Compound; Space group; Method; Result
Rh3Al; I4/mmm; r2SCAN; "Rh 4d electron count per atom (filled states) 8.3; Rh 4d-band center vs. E_F (occupied states) -3.03 eV; Al 3p electron count per atom (filled states) 2.1; Al 3p-band center vs. E_F (occupied states) -4.12 eV"
Ba2(O2)F2; C2/m; r2SCAN; "Ba 5p electron count per atom (filled states) 5.9; band center ε_5p − E_VBM of occupied Ba states -11.34 eV; O 2p electron count per atom (filled states) 4.7; band center ε_2p − E_VBM of occupied O states -2.75 eV; F 2p electron count per atom (filled states) 5.8; band center ε_2p − E_VBM of occupied F states -4.02 eV"
Pd5InSe; P4/mmm; r2SCAN; "Se 4p electron count per atom (filled states) 4.3; Se 4p-band center vs. E_F (occupied states) -5.59 eV"
Y2Pd2O7; Fd-3m; r2SCAN; "Y 4d electron count per atom (filled states) 1.1; band center ε_4d − E_VBM of occupied Y states -3.07 eV; Pd 4d electron count per atom (filled states) 7.9; band center ε_4d − E_VBM of occupied Pd states -3.46 eV; O 2p electron count per atom (filled states) 4.9; band center ε_2p − E_VBM of occupied O states -2.70 eV"
FeZn8; I4/mmm; r2SCAN; "Fe 3d electron count per atom (filled states) 7.0; Fe 3d-band center vs. E_F (occupied states) -2.56 eV; Zn 3d electron count per atom (filled states) 10; Zn 3d-band center vs. E_F (occupied states) -8.02 eV"
Pd2SnO6; C2/m; r2SCAN+rVV10; "Pd 4d electron count per atom (filled states) 7.9; band center ε_4d − E_VBM of occupied Pd states -3.51 eV; Sn 5s electron count per atom (filled states) 0.7; band center ε_5s − E_VBM of occupied Sn states -6.21 eV; Sn 5p electron count per atom (filled states) 0.8; band center ε_5p − E_VBM of occupied Sn states -4.07 eV"
C17H18O4S; P21; r2SCAN+rVV10; "C 2p electron count per atom (filled states) 2.9; band center ε_2p − E_VBM of occupied C states -4.35 eV; H 1s electron count per atom (filled states) 0.7; band center ε_1s − E_VBM of occupied H states -5.08 eV; O 2p electron count per atom (filled states) 4.7; band center ε_2p − E_VBM of occupied O states -3.86 eV"
CoNi5Pt6; Cmmm; r2SCAN; "Co 3d electron count per atom (filled states) 7.6; Co 3d-band center vs. E_F (occupied states) -2.98 eV; Ni 3d electron count per atom (filled states) 8.7; Ni 3d-band center vs. E_F (occupied states) -2.08 eV; Pt 5d electron count per atom (filled states) 9.0; Pt 5d-band center vs. E_F (occupied states) -3.75 eV"
YbFe4Cm3O12; Pm; r2SCAN+U; "per-atom curium 6d orbital population (occupied states) 1.2; centroid of the occupied Cm 6d PDOS (VBM set to zero) -3.30 eV; per-atom curium 5f orbital population (occupied states) 7.1; centroid of the occupied Cm 5f PDOS (VBM set to zero) -0.82 eV; O 2p electron count per atom (filled states) 5.0; band center ε_2p − E_VBM of occupied O states -2.70 eV"
BaFe2As2; I4/mmm; r2SCAN; "Ba 5p electron count per atom (filled states) 6.0; Ba 5p-band center vs. E_F (occupied states) -14.06 eV; Fe 3d electron count per atom (filled states) 6.7; Fe 3d-band center vs. E_F (occupied states) -2.91 eV; As 4s electron count per atom (filled states) 1.7; As 4s-band center vs. E_F (occupied states) -11.28 eV"
Zn3InGa2; C2/m; r2SCAN; "Ga 4s electron count per atom (filled states) 1.5; Ga 4s-band center vs. E_F (occupied states) -6.22 eV; Ga 4p electron count per atom (filled states) 2.8; Ga 4p-band center vs. E_F (occupied states) -3.46 eV"
BaAgGaF6; P312; r2SCAN; "Ga 4p electron count per atom (filled states) 0.6; band center ε_4p − E_VBM of occupied Ga states -5.14 eV; F 2p electron count per atom (filled states) 5.7; band center ε_2p − E_VBM of occupied F states -3.75 eV"
KAlW2O8; P-3m1; r2SCAN; "O 2p electron count per atom (filled states) 4.9; band center ε_2p − E_VBM of occupied O states -2.09 eV"
C10H12N4O5S2Zn; C2/c; r2SCAN+rVV10; "Zn 3d electron count per atom (filled states) 10; band center ε_3d − E_VBM of occupied Zn states -5.30 eV; C 2p electron count per atom (filled states) 2.4; band center ε_2p − E_VBM of occupied C states -5.83 eV; O 2p electron count per atom (filled states) 4.8; band center ε_2p − E_VBM of occupied O states -4.33 eV"
Zr2At3Br3; P-62m; r2SCAN+rVV10; "Zr 4d electron count per atom (filled states) 2.8; band center ε_4d − E_VBM of occupied Zr states -3.69 eV; At 6p electron count per atom (filled states) 5.2; band center ε_6p − E_VBM of occupied At states -3.44 eV; Br 4p electron count per atom (filled states) 5.3; band center ε_4p − E_VBM of occupied Br states -4.88 eV"
CaMgCuGa; C2/m; r2SCAN; "Cu 3d electron count per atom (filled states) 9.8; Cu 3d-band center vs. E_F (occupied states) -3.05 eV; Ga 4s electron count per atom (filled states) 1.5; Ga 4s-band center vs. E_F (occupied states) -6.30 eV; Ga 4p electron count per atom (filled states) 3.3; Ga 4p-band center vs. E_F (occupied states) -2.03 eV"
Ti7Zn3; C2/m; r2SCAN; "Ti 3d electron count per atom (filled states) 3.1; Ti 3d-band center vs. E_F (occupied states) -1.19 eV; Zn 3d electron count per atom (filled states) 9.9; Zn 3d-band center vs. E_F (occupied states) -7.08 eV"
In2Sn2O7; Fd-3m; r2SCAN; "Sn 5p electron count per atom (filled states) 0.9; band center ε_5p − E_VBM of occupied Sn states -3.80 eV; O 2p electron count per atom (filled states) 5.0; band center ε_2p − E_VBM of occupied O states -2.48 eV"
BaReO4Cl; Pmn21; r2SCAN; "Ba 5p electron count per atom (filled states) 6.0; band center ε_5p − E_VBM of occupied Ba states -10.20 eV; Re 5d electron count per atom (filled states) 3.9; band center ε_5d − E_VBM of occupied Re states -4.82 eV; O 2p electron count per atom (filled states) 4.8; band center ε_2p − E_VBM of occupied O states -2.65 eV"
BaSrNiGe; R3m; r2SCAN+rVV10; "Ge 4p electron count per atom (filled states) 3.8; Ge 4p-band center vs. E_F (occupied states) -2.21 eV"
Ti3NiPt2GaAl2; Amm2; r2SCAN; "Ti 3d electron count per atom (filled states) 2.8; Ti 3d-band center vs. E_F (occupied states) -2.29 eV; Ni 3d electron count per atom (filled states) 8.9; Ni 3d-band center vs. E_F (occupied states) -2.54 eV; Pt 5d electron count per atom (filled states) 8.9; Pt 5d-band center vs. E_F (occupied states) -4.42 eV"
WGa12Al6; R-3; r2SCAN; "W 5d electron count per atom (filled states) 5.4; W 5d-band center vs. E_F (occupied states) -2.67 eV; Ga 4s electron count per atom (filled states) 1.1; Ga 4s-band center vs. E_F (occupied states) -6.19 eV; Ga 4p electron count per atom (filled states) 2.0; Ga 4p-band center vs. E_F (occupied states) -4.04 eV"
C16H8Br2O4; C2/c; r2SCAN+rVV10; "Br 4p electron count per atom (filled states) 5.0; band center ε_4p − E_VBM of occupied Br states -3.12 eV"
IrAl6Ge2; P-62m; r2SCAN; "Ge 4p electron count per atom (filled states) 3.1; Ge 4p-band center vs. E_F (occupied states) -3.79 eV"